Simulation summary

| Crystal | System | Functional | Remark | Result |
|---|---|---|---|---|
| α-quartz SiO2(10-10) with 7.6 vicinal silanols per nm² | ordered monolayer of the aminosilane C8H21NSi (O-H* + R-SiMe2(NMe2) → O-SiMe2R* + HNMe2, R = butyl), 2.55 molecules per square nanometre, with 2 in the computational cell | rev-vdW-DF2 | this kind of calculation missed its lab check; such tilts were far too large | mean θ_tilt (tail axis to surface normal) 20 ° |
| W diffusion along the coincidence interface of Ru(0001) with N-terminated wurtzite AlN(000-1) | periodic interface cell with 4:3 surface cells, 30° between the lattices, AlN strain 0.5% × 0.5% | DFT-r2SCAN | this method missed its lab check; an idealized interface | energy penalty for substitutional occupancy by W relative to its most stable state there 0.00 eV; excess energy of the W_Ru–V_Ru defect complex over the most favorable W state there 0.98 eV |